Simulation summary

## initially clean bixbyite Y2O3(111) after adsorption of 3.1 HF/nm², 1.94 nm² slab cell
r2SCAN+rVV10 results
remark: from a provisional projection
mean F-Y ICOHP for added F bonded to 2 Y: -2.92 eV
avg. F-Y bond order from ICOBI, added F on 2 Y: 0.32